Simulation summary

| Formula | Case | Method | Calculated minimum direct energy gap [eV] |
|---|---|---|---|
| As$_4$S$_3$Te$_3$ | freestanding sheet, ε$_{biax}$ = -3% in plane | HSE06@PBE | 1.368 |